First-principles data

Crystal & Space group & System & Theory & Remark & Result \\
\hline
Cu4InSb & F-43m & neutral Sb-on-Cu antisite, 24-atom cell, from the pure elements & r²SCAN & doubtful & formation enthalpy 1.2 eV \\
AuBiIn & P6₃mc & (101̄0) face, 7.8 Å film & HSE12s & doubtful: it includes the strain energy of another functional's geometry & E_surf 0.4 J/m² \\
Li2EuGeS4 & I-42m & (100) surface, 16.2 Å film & GGA-PBEsol & - & maximum spin magnetic moment on a single atom 6.833 μB \\
Ga₃Ge₂Sc₃Zn & P6̄2m & - & GGA-PBEsol & - & formation energy from the elements -0.6 eV atom⁻¹ \\
RhCo2Pt & I-4m2 & (100) surface, 5.5 Å film & optB88-vdW & - & magnetization M 1.2 μB per atom \\
Zr8Ge2C3N3 & P-3m1 & neutral C-on-N antisite (site 1 of 2), 48-atom cell & r²SCAN & - & average outward movement of the atoms coordinating the defect site -0.019 Å; maximum host-atom displacement Δr_max 0.030 Å \\
CuLa₃S₇Si & P6₃ & substitutional In impurity at the Si site, 1 in 4 & r²SCAN & - & ΔE_sub 1.8 eV \\
Pd₄RuSc₅ & P4/mmm & (110) face, 9.1 Å film & vdW-DF-C09 & - & work function Φ 3.4 eV \\